the gas-phase dissociation NbMe5⁻ → NbMe4⁻ + CH3 by ωB97M-V//ωB97X-D3(BJ) (remark: not checked against measurements) -> dissociation energy at 0 K 2.08 eV
CNH₂* dissociation to CNH* + H* at the (111) surface of rhodium by harmonic transition-state theory on rev-vdW-DF2 (remark: this method missed its lab check on barriers) -> log10 of the forward rate constant in s⁻¹ (200 °C) -0.4, log10 of the forward rate constant in s⁻¹ (300 °C) 1.8, log10 of the forward rate constant in s⁻¹ (400 °C) 3.4, log10 of the backward rate constant in s⁻¹ (300 °C, per site at unit coverages) 3.7
pair of neutral Sb atoms in vacuum, lowest state identified, atoms colliding head-on, vs. initial relative kinetic energy by scalar-relativistic r²SCAN (remark: not checked against measurements) -> distance of closest approach (at 1000 eV) 0.736 Å, distance of closest approach (at 3000 eV) 0.531 Å
TiN(001)/amorphous SiO₂/TiN(001) with an excess of 1.7 O atoms nm⁻², O atom (bonded to 2 Si at 1.64 to 1.67 Å with an angle of 94°; 4.2 Å into the amorphous SiO2 from the electrode's outer plane) in a stack by r²SCAN ΔSCF (remark: atoms' shifts narrowly missed their lab check; one small model of the interface; the shift's zero is unsure by a few tenths of an eV) -> core-level O 1s binding-energy shift (relative to the mean line 3 to 5.5 Å from the metal in the amorphous SiO2) -0.22 eV
freestanding ZrO₂ membrane with (011) faces and 8 cation layers, derived from the polar oIII polymorph (Pca2_1), polar axis [001], replacements of 3 O by 2 N, 1 per side per 38 Å² cell by r²SCAN+rVV10 (remark: not checked against measurements; it may have no barrier to the lower form; only metastable) -> mean bond length of O bound to 2 cations (at the polarization's negative face) 2.04 Å, mean Bader charge of O bound to 2 cations (at the polarization's negative face) -1.33 e, mean bond length of O bound to 3 cations (at the polarization's negative face) 2.13 Å, mean Bader charge of O bound to 3 cations (at the polarization's negative face) -1.33 e
CH₃C(O)CHC(CH)O on Si-terminated CoSi₂(111) by optB88-vdW//rev-vdW-DF2 (remark: the same calculation in rev-vdW-DF2 missed its lab check) -> formation energy (against CH4(g), H2O(g) and H2(g)) 4.48 eV
diamond (carbon), Be at a substitutional site, 1E20 defects/cc, defect charge -2, free-carrier scattering off by PBEsol (partly with r²SCAN force constants) + T-matrix and Boltzmann transport (remark: the same calculation in r2SCAN missed its lab check on dopants that give free carriers; from a small supercell, whose images affect the defect strongly) -> reduction of the lattice thermal conductivity at 300 K 43 %, added thermal resistivity at 300 K 0.32 m K/kW
one Ni atom on free-standing monolayer 1T-HfS2 with one S vacancy in the upper face by HSE06+rVV10 on r²SCAN+rVV10 geometries (remark: not checked against measurements) -> barrier to pass through the sheet from where it lands (from above) 1.68 eV, barrier to pass through the sheet from where it lands (from below) 1.61 eV